According to DFT-HSE06, BaLaH5 (space group C2/c) has a mean distance from the H site to its first shell of neighbours of 2.738 Å.